[r²SCAN] erlichmanite (osmium disulfide): shortest S–S distance = 2.25 Å, shortest Os–S distance = 2.36 Å
[r²SCAN] AlB2-type scandium diboride in P6/mmm: shortest B–B distance = 1.81 Å, shortest Sc–B distance = 2.53 Å